Computed values

Crystal & Symmetry & Case & Theory & Result \\
\hline
hexagonal AsMn$_{3}$P$_{2}$Ru$_{3}$ & P-6 & cell parameters taken from Mn$_{3}$Ni$_{3}$AsP$_{2}$ & WC & density of states within about 0.2 eV of the Fermi level 0.876 states/eV per atom; spin polarisation near the Fermi level 12.48 %; largest spin moment on one atom 2.524 μB \\
trigonal ordered In$_{0.5}$Al$_{0.5}$P & P3m1 & - & GFN1-xTB (tight binding) & volume 23.8 Å³ per atom \\
rhombohedral BiSbSeTe$_{2}$ & R3m & under biaxial strain of +0.75% in the (0001) plane & PET-OMAD-S+D3(BJ) (machine-learned potential) & energy relative to the unstrained cell 0.505 meV/atom; mean in-plane stress, positive in tension 0.384 GPa \\
orthorhombic O$_{8}$Ti$_{3}$V & Immm & -1% uniaxial deformation along [010] & DFT-PBE & net magnetic moment 0.08 μB per atom \\